1. gaseous Hf(SiCl3)Cl3, name: trichloro(trichlorosilyl)hafnium: ωB97M-V//ωB97X-D3(BJ) Cl 3p weight in the hole orbital created by vertical ionization 45 %, Hf 5d weight in the hole orbital created by vertical ionization 19 %, Si 3p weight in the hole orbital created by vertical ionization 16 %, Si 3s weight in the hole orbital created by vertical ionization 7 %, Hf 6s weight in the hole orbital created by vertical ionization 6 %, portion of the vertically ionised orbital falling outside the shells occupied in the free atoms 6 %
2. gaseous TaCl5(PH3), name: pentachloro(phosphine)tantalum: ωB97M-V//ωB97X-D3(BJ) Cl 3p weight in the hole orbital created by vertical ionization 59 %, P 3p weight in the hole orbital created by vertical ionization 27 %, P 3s weight in the hole orbital created by vertical ionization 6 %, RMS radius of the vertically ionized orbital 2.4 Å
3. gaseous SnCl2Br, name: bromodichlorotin: ωB97M-V//ωB97X-D3(BJ) Cl 3p weight in the hole orbital created by vertical ionization 27 %, Sn 5s weight in the hole orbital created by vertical ionization 27 %, Sn 5p weight in the hole orbital created by vertical ionization 24 %, Br 4p weight in the hole orbital created by vertical ionization 18 %, RMS radius of the vertically ionized orbital 2.1 Å
4. gaseous YCl3(PH3), name: trichloro(phosphine)yttrium: ωB97M-V//ωB97X-D3(BJ) Cl 3p weight in the hole orbital created by vertical ionization 100 %, RMS radius of the vertically ionized orbital 2.6 Å
5. gaseous Ru(allyl)Cl(CO)3, name: (allyl)tricarbonylchlororuthenium: ωB97M-V//ωB97X-D3(BJ) Cl 3p weight in the hole orbital created by vertical ionization 53 %, Ru 4d weight in the hole orbital created by vertical ionization 21 %, C 2p weight in the hole orbital created by vertical ionization 19 %, RMS radius of the vertically ionized orbital 1.9 Å
6. gaseous AlCl3(NHMe2), name: trichloro(dimethylamine)aluminium: ωB97M-V//ωB97X-D3(BJ) Cl 3p weight in the hole orbital created by vertical ionization 100 %, RMS radius of the vertically ionized orbital 2.3 Å
7. gaseous CuCl(PMe3), name: chloro(trimethylphosphine)copper: ωB97M-V//ωB97X-D3(BJ) Cl 3p weight in the hole orbital created by vertical ionization 56 %, Cu 3d weight in the hole orbital created by vertical ionization 41 %, RMS radius of the vertically ionized orbital 1.6 Å
8. gaseous InCl3(AsH3), name: (arsine)trichloroindium: ωB97M-V//ωB97X-D3(BJ) Cl 3p weight in the hole orbital created by vertical ionization 62 %, As 4p weight in the hole orbital created by vertical ionization 26 %, As 4s weight in the hole orbital created by vertical ionization 6 %, H 1s weight in the hole orbital created by vertical ionization 4 %, RMS radius of the vertically ionized orbital 2.6 Å
9. gaseous WFCl5, name: pentachlorofluorotungsten: ωB97M-V//ωB97X-D3(BJ) Cl 3p weight in the hole orbital created by vertical ionization 100 %, RMS radius of the vertically ionized orbital 2.3 Å
10. gaseous ScCl3(NCMe), name: (acetonitrile)trichloroscandium: ωB97M-V//ωB97X-D3(BJ) Cl 3p weight in the hole orbital created by vertical ionization 100 %, RMS radius of the vertically ionized orbital 2.5 Å
11. gaseous W(tBu)Cl5, name: (tert-butyl)pentachlorotungsten: ωB97M-V//ωB97X-D3(BJ) Cl 3p weight in the hole orbital created by vertical ionization 36 %, C 2p weight in the hole orbital created by vertical ionization 32 %, W 5d weight in the hole orbital created by vertical ionization 20 %, H 1s weight in the hole orbital created by vertical ionization 8 %, RMS radius of the vertically ionized orbital 2.2 Å
12. gaseous Mo(CF3)Cl5, name: pentachloro(trifluoromethyl)molybdenum: ωB97M-V//ωB97X-D3(BJ) Cl 3p weight in the hole orbital created by vertical ionization 80 %, Mo 4d weight in the hole orbital created by vertical ionization 7 %, C 2p weight in the hole orbital created by vertical ionization 5 %, F 2p weight in the hole orbital created by vertical ionization 4 %, RMS radius of the vertically ionized orbital 1.9 Å
13. gaseous BMe2Cl, name: chlorodimethylborane: ωB97M-V//ωB97X-D3(BJ) Cl 3p weight in the hole orbital created by vertical ionization 58 %, C 2p weight in the hole orbital created by vertical ionization 30 %, RMS radius of the vertically ionized orbital 1.8 Å
14. gaseous CF2Cl2, name: dichlorodifluoromethane: ωB97M-V//ωB97X-D3(BJ) Cl 3p weight in the hole orbital created by vertical ionization 99 %, RMS radius of the vertically ionized orbital 1.8 Å
15. gaseous SF4Cl, name: chlorotetrafluorosulfur: ωB97M-V//ωB97X-D3(BJ) Cl 3p weight in the hole orbital created by vertical ionization 34 %, F 2p weight in the hole orbital created by vertical ionization 27 %, S 3s weight in the hole orbital created by vertical ionization 18 %, S 3p weight in the hole orbital created by vertical ionization 17 %, RMS radius of the vertically ionized orbital 1.7 Å
16. gaseous ZnCl2(OMe2), name: dichloro(dimethyl ether)zinc: ωB97M-V//ωB97X-D3(BJ) Cl 3p weight in the hole orbital created by vertical ionization 95 %, RMS radius of the vertically ionized orbital 2.3 Å
17. gaseous WCl5(OH), name: pentachloro(hydroxo)tungsten: ωB97M-V//ωB97X-D3(BJ) Cl 3p weight in the hole orbital created by vertical ionization 98 %, RMS radius of the vertically ionized orbital 2.0 Å
18. gaseous SiCl2(CO), name: carbonyldichlorosilicon: ωB97M-V//ωB97X-D3(BJ) Cl 3p weight in the hole orbital created by vertical ionization 37 %, Si 3s weight in the hole orbital created by vertical ionization 34 %, Si 3p weight in the hole orbital created by vertical ionization 24 %, RMS radius of the vertically ionized orbital 1.9 Å
19. gaseous GeCl2Br, name: bromodichlorogermyl radical: ωB97M-V//ωB97X-D3(BJ) Cl 3p weight in the hole orbital created by vertical ionization 29 %, Ge 4p weight in the hole orbital created by vertical ionization 24 %, Ge 4s weight in the hole orbital created by vertical ionization 23 %, Br 4p weight in the hole orbital created by vertical ionization 20 %, RMS radius of the vertically ionized orbital 2.1 Å
20. gaseous GeCl2(NEt2), name: dichloro(diethylamido)germanium: ωB97M-V//ωB97X-D3(BJ) (remark: spin-contaminated) Cl 3p weight in the hole orbital created by vertical ionization 29 %, Ge 4p weight in the hole orbital created by vertical ionization 28 %, Ge 4s weight in the hole orbital created by vertical ionization 27 %, N 2p weight in the hole orbital created by vertical ionization 9 %, RMS radius of the vertically ionized orbital 1.9 Å
21. gaseous CH3CCl3, name: 1,1,1-trichloroethane: ωB97M-V//ωB97X-D3(BJ) Cl 3p weight in the hole orbital created by vertical ionization 100 %, RMS radius of the vertically ionized orbital 2.0 Å
22. gaseous AgCl(N2), name: chloro(dinitrogen)silver: ωB97M-V//ωB97X-D3(BJ) Cl 3p weight in the hole orbital created by vertical ionization 91 %, Ag 4d weight in the hole orbital created by vertical ionization 7 %, RMS radius of the vertically ionized orbital 1.4 Å
23. gaseous SnH2Cl2, name: dichlorodihydridotin: ωB97M-V//ωB97X-D3(BJ) Cl 3p weight in the hole orbital created by vertical ionization 69 %, H 1s weight in the hole orbital created by vertical ionization 27 %, RMS radius of the vertically ionized orbital 2.2 Å
24. gaseous TaCl4(OAc), name: (acetato)tetrachlorotantalum: ωB97M-V//ωB97X-D3(BJ) Cl 3p weight in the hole orbital created by vertical ionization 92 %, O 2p weight in the hole orbital created by vertical ionization 7 %, RMS radius of the vertically ionized orbital 2.2 Å